First-principles data

Within B3LYP, orthorhombic BaEu₂ZnO₅ (#62) is found to have an E_form of -2.71 eV per atom.